gaseous SiCpH2, name: (cyclopentadienyl)dihydridosilicon by CCSD(T)//ωB97X-D3(BJ) (remark: not checked against measurements) => vertical ionisation energy (VIE) 7.59 eV, adiabatic IE 6.16 eV, vertical electron affinity 0.91 eV, adiabatic electron affinity including structural rearrangement of the anion 1.61 eV, vertical detachment energy of the isomerized anion 2.35 eV
gaseous SeMe(CF3), name: methyl(trifluoromethyl)selenium by B2GP-PLYP-D3(BJ)//ωB97X-D3(BJ) => vertical ionisation energy (VIE) 9.44 eV
gaseous Mg(SiH3)Cl, name: chloro(silyl)magnesium by r2SCAN-D4//ωB97X-D3(BJ) (remark: not checked against measurements) => vertical ionisation energy (VIE) 9.44 eV, adiabatic IE 8.78 eV, vertical electron affinity 0.20 eV, EA_adiab 0.97 eV, vertical detachment energy of the anion 1.57 eV
gaseous Sn(allyl)Me3, name: (allyl)trimethyltin by B2GP-PLYP-D3(BJ)//ωB97X-D3(BJ) (remark: not checked against measurements) => vertical ionisation energy (VIE) 8.37 eV, adiabatic IE 7.58 eV
gaseous Si(NCO), name: (isocyanato)silicon by B2GP-PLYP-D3(BJ)//ωB97X-D3(BJ) (remark: not checked against measurements) => vertical ionisation energy (VIE) 7.04 eV, adiabatic IE 6.87 eV, vertical electron affinity 1.06 eV, EA_adiab 1.22 eV, vertical detachment energy of the anion 1.36 eV
gaseous Rh(CO)(PMe3), name: carbonyl(trimethylphosphine)rhodium by PBE0-D3(BJ)//ωB97X-D3(BJ) (remark: not checked against measurements) => vertical ionisation energy (VIE) 6.65 eV, adiabatic IE 6.04 eV, vertical electron affinity 0.65 eV, EA_adiab 1.03 eV, vertical detachment energy of the anion 1.52 eV
gaseous AsH2(OMe), name: methoxyarsine by r2SCAN-D4//ωB97X-D3(BJ) (remark: not checked against measurements) => vertical ionisation energy (VIE) 9.99 eV, adiabatic IE 9.01 eV
gaseous Sn(O2CH), name: (formato)tin by CCSD(T)//ωB97X-D3(BJ) (remark: not checked against measurements) => vertical ionisation energy (VIE) 7.00 eV, adiabatic IE 6.88 eV, vertical electron affinity 0.57 eV, adiabatic electron affinity including structural rearrangement of the anion 0.98 eV, vertical detachment energy of the isomerized anion 1.55 eV
gaseous CH2ClCH2Cl, name: 1,2-dichloroethane by r2SCAN-D4//ωB97X-D3(BJ) (remark: this method's mean absolute error is over its lab check's limit) => vertical ionisation energy (VIE) 10.53 eV
gaseous TaEt, name: ethyltantalum by r2SCAN-D4//ωB97X-D3(BJ) (remark: not checked against measurements) => vertical ionisation energy (VIE) 6.47 eV, adiabatic ionization energy (AIE) including structural rearrangement of the cation 6.27 eV, vertical electron affinity 0.64 eV, EA_adiab 0.71 eV, vertical detachment energy of the anion 0.65 eV
gaseous GeF4(NH3), name: amminetetrafluorogermanium by B2GP-PLYP-D3(BJ)//ωB97X-D3(BJ) (remark: not checked against measurements) => vertical ionisation energy (VIE) 13.37 eV, adiabatic IP (cation fragments into a weakly bound complex) 10.33 eV, adiabatic electron affinity (AEA) with the anion as a loose complex of fragments 0.94 eV, vertical detachment energy (VDE) of the anion as a loosely bound fragment complex 3.94 eV
gaseous AuS, name: gold monosulfide by B2GP-PLYP-D3(BJ)//ωB97X-D3(BJ) (remark: not checked against measurements) => vertical ionisation energy (VIE) 8.95 eV, adiabatic IE 8.94 eV, vertical electron affinity 2.43 eV, EA_adiab 2.43 eV, vertical detachment energy of the anion 2.43 eV
gaseous Hf(CF3)(OMe)3, name: trimethoxo(trifluoromethyl)hafnium by r2SCAN-D4//ωB97X-D3(BJ) (remark: not checked against measurements) => vertical ionisation energy (VIE) 9.14 eV, adiabatic ionization energy (AIE) including structural rearrangement of the cation 8.53 eV
gaseous HCO, name: formyl radical by B2GP-PLYP-D3(BJ)//ωB97X-D3(BJ) (remark: not checked against measurements) => vertical ionisation energy (VIE) 9.36 eV, EA_adiab 0.20 eV, vertical detachment energy of the anion 0.49 eV
gaseous SbH2(NHMe), name: dihydrido(methylamido)antimony by ωB97M-V//ωB97X-D3(BJ) (remark: not checked against measurements) => vertical ionisation energy (VIE) 8.87 eV, adiabatic IE 8.08 eV
gaseous CuF(dmap), name: (1-dimethylamino-2-propoxo)fluorocopper by ωB97M-V//ωB97X-D3(BJ) (remark: not checked against measurements) => vertical ionisation energy (VIE) 8.85 eV, EA_adiab 1.82 eV
gaseous Si(SiMe3)F3, name: trifluoro(trimethylsilyl)silane by B2GP-PLYP-D3(BJ)//ωB97X-D3(BJ) => vertical ionisation energy (VIE) 10.50 eV, adiabatic IE 9.38 eV
gaseous TiF2(NH2), name: amidodifluorotitanium by CCSD(T)//ωB97X-D3(BJ) (remark: not checked against measurements; a large triples correction) => vertical ionisation energy (VIE) 8.28 eV
gaseous InMe2(PH3), name: dimethyl(phosphine)indium by B2GP-PLYP-D3(BJ)//ωB97X-D3(BJ) (remark: not checked against measurements) => vertical ionisation energy (VIE) 6.08 eV, adiabatic IE 5.19 eV, vertical electron affinity 0.54 eV, adiabatic electron affinity (AEA) with the anion as a loose complex of fragments 1.10 eV, vertical detachment energy (VDE) of the anion as a loosely bound fragment complex 1.55 eV
gaseous AlCl3(SMe2), name: trichloro(dimethyl sulfide)aluminium by ωB97M-V//ωB97X-D3(BJ) (remark: not checked against measurements) => vertical ionisation energy (VIE) 10.66 eV, adiabatic IP (cation fragments into a weakly bound complex) 9.45 eV, adiabatic electron affinity (AEA) with the anion as a loose complex of fragments 1.10 eV, vertical detachment energy (VDE) of the anion as a loosely bound fragment complex 4.92 eV
gaseous CI3, name: triiodomethyl radical by CCSD(T)//ωB97X-D3(BJ) (remark: not checked against measurements) => vertical ionisation energy (VIE) 7.42 eV, vertical electron affinity 1.36 eV, EA_adiab 2.46 eV, vertical detachment energy of the anion 3.12 eV
gaseous GeH(GeH3), name: (germyl)hydridogermanium by PBE0-D3(BJ)//ωB97X-D3(BJ) => vertical ionisation energy (VIE) 8.67 eV
gaseous TiFCl, name: chlorofluorotitanium by r2SCAN-D4//ωB97X-D3(BJ) => vertical ionisation energy (VIE) 8.12 eV
gaseous CoHCl2, name: dichlorohydridocobalt by CCSD(T)//ωB97X-D3(BJ) (remark: not checked against measurements; spin-contaminated) => vertical ionisation energy (VIE) 10.22 eV, adiabatic ionization energy (AIE) including structural rearrangement of the cation 8.29 eV, vertical electron affinity 2.65 eV, EA_adiab 3.21 eV
gaseous Rh(SiH3)(CO)4, name: tetracarbonyl(silyl)rhodium by PBE0-D3(BJ)//ωB97X-D3(BJ) (remark: not checked against measurements) => vertical ionisation energy (VIE) 8.96 eV, adiabatic IE 8.01 eV, EA_adiab 1.08 eV, vertical detachment energy of the anion 2.02 eV
gaseous WO(OH), name: hydroxooxotungsten by ωB97M-V//ωB97X-D3(BJ) (remark: not checked against measurements) => vertical ionisation energy (VIE) 8.76 eV, adiabatic IE 8.08 eV, vertical electron affinity 1.48 eV
gaseous IrMe(CO)4, name: tetracarbonyl(methyl)iridium by r2SCAN-D4//ωB97X-D3(BJ) (remark: not checked against measurements) => vertical ionisation energy (VIE) 8.91 eV, adiabatic IE 8.10 eV, EA_adiab 0.80 eV, vertical detachment energy of the anion 1.90 eV
gaseous GaMe2(SiMe3), name: dimethyl(trimethylsilyl)gallium by B2GP-PLYP-D3(BJ)//ωB97X-D3(BJ) (remark: not checked against measurements) => vertical ionisation energy (VIE) 8.22 eV, adiabatic IE 7.38 eV, EA_adiab 0.16 eV, vertical detachment energy of the anion 0.83 eV
gaseous Zn(OAc)2, name: bis(acetato)zinc by ωB97M-V//ωB97X-D3(BJ) (remark: not checked against measurements) => vertical ionisation energy (VIE) 10.75 eV, adiabatic ionization energy (AIE) including structural rearrangement of the cation 9.91 eV, EA_adiab 0.42 eV, vertical detachment energy of the anion 2.07 eV
gaseous WSF3, name: trifluorosulfidotungsten by ωB97M-V//ωB97X-D3(BJ) (remark: not checked against measurements) => vertical ionisation energy (VIE) 9.01 eV, adiabatic IE 8.10 eV, EA_adiab 2.38 eV, vertical detachment energy of the anion 3.19 eV
gaseous Mo(NH2)3, name: triamidomolybdenum by ωB97M-V//ωB97X-D3(BJ) (remark: not checked against measurements) => vertical ionisation energy (VIE) 8.08 eV, adiabatic IE 6.74 eV, EA_adiab 0.27 eV, vertical detachment energy of the anion 0.23 eV
gaseous AlMe2(NCO), name: (isocyanato)dimethylaluminium by PBE0-D3(BJ)//ωB97X-D3(BJ) (remark: not checked against measurements) => vertical ionisation energy (VIE) 9.65 eV, adiabatic IE 9.29 eV, EA_adiab 0.48 eV, vertical detachment energy of the anion 1.40 eV